DFT results

Crystal	Symmetry	System	Theory	Remark	Result
ordered Ti2Mo0.5W0.5Ni	P4/mmm, no. 123	-	r2SCAN	-	elastic modulus C33 285.4 GPa; elastic modulus C44 52.27 GPa; isotropic Poisson ratio (VRH) 0.357; speed of sound (longitudinal, polycrystalline) 5.478 km s⁻¹; vt (polycrystal) 2.585 km s⁻¹; ΘD (elastic) 354.1 K
Cu5Ir	Amm2, no. 38	-	HSE06	-	mean density of states in a window of roughly ±0.2 eV centred on EF 0.356 states/eV per atom
Ag2AuAl	P4/mmm, no. 123	-	AM05	without LO-TO splitting	highest optical phonon frequency at Γ 264 1/cm
ordered Cd0.5Hg0.5Se	P4/mmm, no. 123	lattice parameters set to CdHgS2 values	LDA (VWN)	-	mean density of states in a window of roughly ±0.2 eV centred on EF 0.311 states/eV per atom; average Fermi velocity 7.029 10⁵ m/s
NbPtSSe3	P3m1, no. 156	-	rVV10	-	bulk elastic modulus 43 GPa
Ta4W5	P-3m1, no. 164	-	PET-OMAD-S (machine-learned potential)	-	E_form -0.09 eV/atom
Ti4InSiC2	P-6m2, no. 187	-	r2SCAN+SOC	-	volume 13.9 Å³/atom
AgCu2In5	Cm, no. 8	-2.4% (001) biaxial strain, out-of-plane dimension fixed	PBEsol	-	strain energy 12.48 meV/atom; mean in-plane normal stress in the tension-positive convention -4.467 GPa
TiSTe	P3m1	-	r2SCAN	-	mean density of states in a window of roughly ±0.2 eV centred on EF 0.380 states/eV per atom
Ta5Ru	C2/m, no. 12	-1.5% (001) biaxial strain, out-of-plane dimension fixed	WC	-	mean density of states in a window of roughly ±0.2 eV centred on EF 0.676 states/eV per atom
Y6Al2O	Fm-3m, no. 225	-	HSE06	doubtful: it includes the strain energy of another functional's geometry	E_form -0.85 eV/atom
CaZnSeTe	R3m, no. 160	-	vdW-DF3-opt1	doubtful: the gap is so narrow that the bands may be crossed or inverted	calculated direct gap Eg,dir 0.134 eV
FeSbSe	P21/c	+2.4% biaxial strain in the (001) plane	PBEsol	-	me* 0.78 m₀
PbAg2GeO4	I222, no. 23	under an applied pressure of 4 GPa	r2SCAN	-	me* 0.72 m₀
Hf2TiW3C2	P3m1, no. 156	-	OFR2	-	mean density of states in a window of roughly ±0.2 eV centred on EF 0.901 states/eV per atom
RuCo2PtRh2Al6	Pmm2, no. 25	-	vdW-DF-C09	-	mean density of states in a window of roughly ±0.4 eV centred on EF 0.348 states/eV per atom